[HSE06 on r2SCAN geometries] amorphous 1:4:1 indium-gallium-zinc oxide, Ga atom (bonded to 4 O; 3.73 Å from the defect) at interstitial H (charge +1; as a hydroxyl; nearest metals Ga at 2.3 Å, Ga at 2.4 Å, Zn at 2.5 Å, Zn at 2.6 Å and Ga at 3.1 Å) (remark: such values missed their lab check; a learned potential made the glass): C_Q (e²qQ/h) of ⁷¹Ga = -12.4 MHz
[HSE06 on r2SCAN geometries] amorphous Ga2O3 (a-Ga2O3), Ga atom (with a share of the trapped electrons; neighbours O at 1.88, 1.88 and 1.97 Å; nearest metal Ga at 2.45 Å; 3.74 Å from the defect) at interstitial H (charge -1; as a hydroxyl; nearest metals Ga at 2.3 Å, Ga at 2.5 Å, Ga at 2.7 Å, Ga at 2.8 Å and Ga at 3.0 Å) (remark: such values missed their lab check; a learned potential made the glass; metals trap two of the electrons; includes a lasting rearrangement of the glass): C_Q (e²qQ/h) of ⁷¹Ga = 25.2 MHz, η (EFG) = 0.54